K2LiYb3S6 (space group C2/m) | PBEsol | formation energy -1.6 eV atom⁻¹
CuSi2 (space group Fm-3m) | r2SCAN | formation energy 0.3 eV atom⁻¹
V3GaN (space group Cmcm) | r²SCAN+rVV10 (remark: doubtful: it includes the strain energy of another functional's geometry) | formation energy -0.8 eV atom⁻¹
La2Pd6In (space group P-3m1) | SevenNet-0 (machine-learned potential) | formation energy -0.7 eV atom⁻¹
TiCrIrZn (space group F-43m) | rSCAN (remark: doubtful: it includes the strain energy of another functional's geometry) | formation energy -0.5 eV atom⁻¹
TaNbN (space group P4/nmm) | r2SCAN | formation energy -0.8 eV atom⁻¹
BiAs7O12 (space group P1) | optPBE-vdW (remark: doubtful: it includes the strain energy of another functional's geometry) | formation energy -1.3 eV atom⁻¹
AgCdAlTe3 (space group Cm) | MS2 (remark: doubtful: it includes the strain energy of another functional's geometry) | formation energy -0.4 eV atom⁻¹